{"compound": "perovskite LaRhO₃(100) on an orthorhombic NdGaO₃(001) substrate", "method": "r²SCAN+rVV10 with HSE06 band edges", "remark": "4f levels left out", "valence offset (film less substrate) [eV]": 1.64, "conduction offset (film less substrate) [eV]": -1.88}
{"compound": "C2/c ZnSiO3(010) on I-42d CuAlS2(101)", "method": "r²SCAN+rVV10 with HSE06 band edges", "valence offset (film less substrate) [eV]": -2.81, "conduction offset (film less substrate) [eV]": -0.393}
{"compound": "cubic GaSb(110) on a chalcopyrite CuInTe₂(110) substrate", "method": "r²SCAN+rVV10 with HSE06 band edges", "valence offset (film less substrate) [eV]": 0.360, "conduction offset (film less substrate) [eV]": 0.143}
{"compound": "F-43m ZnSe(110) on Cmcm Al2TiO5(010)", "method": "r²SCAN+rVV10 with HSE06 band edges", "valence offset (film less substrate) [eV]": 2.60, "conduction offset (film less substrate) [eV]": 0.220}
{"compound": "C2/c Lu2SiO5(10-1) on C2/c Y2SiO5(10-1), fit 2", "method": "r²SCAN+rVV10 with HSE06 band edges", "valence offset (film less substrate) [eV]": 0.200, "conduction offset (film less substrate) [eV]": 0.156}
{"compound": "cubic KCl(100) on a rhombohedral Ca₂AsI(101̄4) substrate", "method": "r²SCAN+rVV10 with HSE06 band edges", "valence offset (film less substrate) [eV]": -4.49, "conduction offset (film less substrate) [eV]": -0.00109}
{"compound": "Fm-3m RbF(100) on Fm-3m LiF(100)", "method": "r²SCAN+rVV10 with HSE06 band edges", "valence offset (film less substrate) [eV]": 0.755, "conduction offset (film less substrate) [eV]": -3.35}
{"compound": "monoclinic Pb₂O₃(101̄) on an orthorhombic LaYO₃(100) substrate", "method": "r²SCAN+rVV10 with HSE06 band edges", "valence offset (film less substrate) [eV]": 0.503, "conduction offset (film less substrate) [eV]": -3.86}
{"compound": "R-3 CrGeTe3(0001) on R-3m Ge4As2Te7(0001)", "method": "r²SCAN+rVV10 with HSE06 band edges", "valence offset (film less substrate) [eV]": -0.487}
{"compound": "tetragonal HgI₂(001) on a cubic CdTe(110) substrate", "method": "r²SCAN+rVV10 with HSE06 band edges", "valence offset (film less substrate) [eV]": -0.923, "conduction offset (film less substrate) [eV]": -0.445}
{"compound": "Fd-3m ZnGa2O4(111) on F-43m SiC(111)B, fit 3", "method": "r²SCAN+rVV10 with HSE06 band edges", "valence offset (film less substrate) [eV]": -3.80, "conduction offset (film less substrate) [eV]": -1.60}
{"compound": "orthorhombic LaGaO₃(001) on a perovskite GdScO₃(100) substrate", "method": "r²SCAN+rVV10 with HSE06 band edges", "remark": "4f levels left out", "valence offset (film less substrate) [eV]": -0.122, "conduction offset (film less substrate) [eV]": -0.901}
{"compound": "cubic SrF₂(111) on a trigonal La₂O₃(0001) substrate, lattice match 3", "method": "r²SCAN+rVV10 with HSE06 band edges", "valence offset (film less substrate) [eV]": -3.60, "conduction offset (film less substrate) [eV]": 0.193}
{"compound": "tetragonal MgH₂(101) on a trigonal MgO₂H₂(0001) substrate", "method": "r²SCAN+rVV10 with HSE06 band edges", "valence offset (film less substrate) [eV]": -0.538, "conduction offset (film less substrate) [eV]": -2.20}
{"compound": "rock-salt MgO(100) on a cubic Dy₂O₃(110) substrate", "method": "r²SCAN+rVV10 with HSE06 band edges", "remark": "4f levels left out", "valence offset (film less substrate) [eV]": -0.0318, "conduction offset (film less substrate) [eV]": 1.17}
{"compound": "cubic GaP(110) on a rhombohedral CaCN₂(011̄2) substrate", "method": "r²SCAN+rVV10 with HSE06 band edges", "valence offset (film less substrate) [eV]": 2.20, "conduction offset (film less substrate) [eV]": -0.443}
{"compound": "P63/m Si3N4(0001) on Fm-3m Mg2Ge(111)", "method": "r²SCAN+rVV10 with HSE06 band edges", "valence offset (film less substrate) [eV]": -1.96, "conduction offset (film less substrate) [eV]": 3.41}
{"compound": "cubic SrCl₂(111) on a hexagonal MoS₂(0001) substrate", "method": "r²SCAN+rVV10 with HSE06 band edges", "valence offset (film less substrate) [eV]": -2.44, "conduction offset (film less substrate) [eV]": 2.76}
{"compound": "cubic Li₂Te(110) on a cubic GaN(100) substrate, lattice match 2", "method": "r²SCAN+rVV10 with HSE06 band edges", "valence offset (film less substrate) [eV]": 0.161, "conduction offset (film less substrate) [eV]": 0.0765}
{"compound": "orthorhombic BaTiO₃(100) on a hexagonal MnTe(101̄2) substrate", "method": "r²SCAN+rVV10 with HSE06 band edges", "valence offset (film less substrate) [eV]": -3.50, "conduction offset (film less substrate) [eV]": -1.05}
{"compound": "cubic LiCl(100) on a cubic PbSe(100) substrate, lattice match 2", "method": "r²SCAN+rVV10 with HSE06 band edges", "valence offset (film less substrate) [eV]": -3.43, "conduction offset (film less substrate) [eV]": 4.15}
{"compound": "rhombohedral RbLuO₂(0001) on a rhombohedral RbTmO₂(0001) substrate, lattice match 2", "method": "r²SCAN+rVV10 with HSE06 band edges", "remark": "4f levels left out", "valence offset (film less substrate) [eV]": -0.0486, "conduction offset (film less substrate) [eV]": 0.00481}
{"compound": "rock-salt MgO(100) on a tetragonal Sr₂TiO₄(001) substrate", "method": "r²SCAN+rVV10 with HSE06 band edges", "valence offset (film less substrate) [eV]": -0.389, "conduction offset (film less substrate) [eV]": 2.77}
{"compound": "cubic Ar(100) on a tetragonal BaHI(001) substrate", "method": "r²SCAN+rVV10 with HSE06 band edges", "valence offset (film less substrate) [eV]": -4.86, "conduction offset (film less substrate) [eV]": 2.05}
{"compound": "cubic KCl(100) on a zinc-blende AlSb(100) substrate", "method": "r²SCAN+rVV10 with HSE06 band edges", "valence offset (film less substrate) [eV]": -4.03, "conduction offset (film less substrate) [eV]": 1.01}
{"compound": "cubic ZnGa₂O₄(110) on a cubic InP(110) substrate", "method": "r²SCAN+rVV10 with HSE06 band edges", "valence offset (film less substrate) [eV]": -2.44, "conduction offset (film less substrate) [eV]": 0.602}
{"compound": "Fm-3m BaF2(111) on P63/mmc LaSeF(0001)", "method": "r²SCAN+rVV10 with HSE06 band edges", "valence offset (film less substrate) [eV]": -5.30, "conduction offset (film less substrate) [eV]": 1.09}
{"compound": "trigonal GaAsO₄(011̄2) on a trigonal GaPO₄(101̄2) substrate", "method": "r²SCAN+rVV10 with HSE06 band edges", "valence offset (film less substrate) [eV]": -0.150, "conduction offset (film less substrate) [eV]": -1.55}
{"compound": "orthorhombic YF₃(010) on a rhombohedral RbNdO₂(101̄4) substrate", "method": "r²SCAN+rVV10 with HSE06 band edges", "remark": "4f levels left out", "valence offset (film less substrate) [eV]": -4.25, "conduction offset (film less substrate) [eV]": 1.27}
{"compound": "P2/c YTaO4(001) on I4/mmm Ba2ZrO4(110)", "method": "r²SCAN+rVV10 with HSE06 band edges", "valence offset (film less substrate) [eV]": -0.693, "conduction offset (film less substrate) [eV]": 0.330}
{"compound": "TiO₂(100) [P4₂/mnm] on an orthorhombic Mg₂SiO₄(100) substrate", "method": "r²SCAN+rVV10 with HSE06 band edges", "valence offset (film less substrate) [eV]": 0.768, "conduction offset (film less substrate) [eV]": -2.64}
{"compound": "cubic BaF₂(110) on a cubic GaSb(110) substrate", "method": "r²SCAN+rVV10 with HSE06 band edges", "valence offset (film less substrate) [eV]": -6.36, "conduction offset (film less substrate) [eV]": 1.86}